Cl-terminated Si(100)-(2×1) (one Cl per dimer atom), etch step (*Si)2(*SiCl)CCl + HCl(g) → (*Si)(*SiCl)CHCl + *SiCl (HCl breaking the C-Si back bond; C in place of the reacting Si atom), 1.18 nm² surface cell by transition-state theory on RPBE//r²SCAN+rVV10 (remark: r2SCAN+rVV10 missed its lab check on barriers; a higher saddle may lie on the way) => log10 of the rate of crossing the barrier in s⁻¹ (from the gas at 1 Torr, per free site, 25 °C) -38.8, log10 of the rate of crossing the barrier in s⁻¹ (from the gas at 1 Torr, per free site, 250 °C) -21.0, log10 of the rate of crossing the barrier in s⁻¹ (from the gas at 1 Torr, per free site, 600 °C) -11.4
amorphous SiO2 with 4.1 OH/nm², reaction O-Si(SiCl3)Cl2* + H2O → O-Si(SiCl3)Cl(OH)* + HCl (co-reactant's ligand exchange; following O-H* + Si2Cl6 → O-Si(SiCl3)Cl2* + HCl; the grafted Si is bonded to one O of the surface; SiCl3 = trichlorosilyl), 1.45 nm² surface cell by transition-state theory on ωB97M-V//r²SCAN+rVV10 (remark: r2SCAN+rVV10 missed its lab check on barriers; a higher saddle may lie on the way; one patch of a glass that a learned potential made) => log10 of the rate of crossing the barrier in s⁻¹ (from the gas at 1 Torr, per free site, 100 °C) -1.6, log10 of the rate of crossing the barrier in s⁻¹ (from the gas at 1 Torr, per free site, 200 °C) -1.1, log10 of the rate of crossing the barrier in s⁻¹ (from the gas at 1 Torr, per free site, 300 °C) -0.7, log10 of the rate of crossing the barrier in s⁻¹ (from the gas at 1 Torr, per free site, 400 °C) -0.5, log10 of the rate constant of crossing the barrier in s⁻¹ (from the adsorbed state, 100 °C) 3.3, log10 of the rate constant of crossing the barrier in s⁻¹ (from the adsorbed state, 200 °C) 4.9